First-principles data

Task: estimate the r2SCAN+U result for RbK2VF5 [Immm].
Answer: mean net atomic charge of Rb from Bader analysis 0.90 e, mean net atomic charge of K from Bader analysis 0.88 e, mean net atomic charge of V from Bader analysis 1.60 e and mean net atomic charge of F from Bader analysis -0.85 e